DFT results

formula & symmetry & case & theory & remark & result \\
\hline
AgAuPd$_{2}$Si$_{4}$Sr$_{2}$ & C222 & - & DFT (PBEsol) & - & volume 19 Å³/atom \\
InGa2P2As & P1 & - & hybrid DFT (HSE06) & - & density 4.731 g/cm³; mean distance to the nearest neighbour 2.419 Å; lattice constant a 5.677 Å; lattice constant b 5.690 Å; lattice constant c 8.959 Å; mean distance from Ga to its 4 nearest neighbours 2.411 Å \\
Al$_{2}$C$_{2}$Sr & P$\bar{3}$m1 & (0001) biaxial strain, ε = +0.5% & DFT (PBEsol) & - & volume 14 Å³/atom \\
AlGa$_{2}$In$_{2}$N$_{5}$ & R3m & - & GFN1-xTB (tight binding) & - & volume 14 Å³/atom \\
AlCuPtTi & F$\bar{4}$3m & - & MS-B86bl & - & volume 14 Å³/atom \\
Cu$_{2}$GaInSe$_{2}$Te$_{2}$ & C2 & (001) biaxial strain, ε = +1.5% & PET-OMAD-S (machine-learned potential) & - & lowest optical phonon at the zone centre (negative if imaginary) 53.29 cm⁻¹ \\
AlLaMgY & F$\bar{4}$3m & - & PET-OMAD-S (machine-learned potential) & without LO-TO splitting & top optical phonon 217 cm-1 \\
In$_{2}$MgPt$_{3}$ & P$\bar{3}$m1 & - & DFT (PBEsol) & - & Drude plasma energy (mean over directions) 7.505 eV; Drude plasma energy (in the basal plane) 7.551 eV; Drude plasma energy (along c) 7.413 eV; resistivity times mean free path, ρλ (mean over directions) 8.694 10⁻¹⁶ Ω m²; resistivity times mean free path, ρλ (in the basal plane) 8.568 10⁻¹⁶ Ω m²; resistivity times mean free path, ρλ (along c) 8.958 10⁻¹⁶ Ω m² \\